{"compound": "Mn-doped 4H-SiC (P6₃mc, 1.3×10²¹ cm⁻³, 2.78% of Si sites substituted)", "system": "charge-neutral periodic doping, quasicubic site bonded to 4 carbon atoms, cell fixed to the undoped r2SCAN lattice, dopant site symmetry 3m, no spin-orbit interaction", "method": "HSE06 on r2SCAN geometries", "remark": "not checked against measurements; another form is close in energy, and other methods may prefer it", "theoretical mean energy of the lowest majority-spin Mn d gap level relative to the VBM [eV]": 0.91, "theoretical bottom of the lowest majority-spin Mn d level in the gap (above the valence band edge) [eV]": 0.91, "theoretical E_top of the lowest majority-spin Mn d gap level, E − E_VBM [eV]": 0.91, "filling of the lowest majority-spin Mn d level in the gap [%]": 100, "share on Mn of the lowest majority-spin Mn d level in the gap [%]": 44}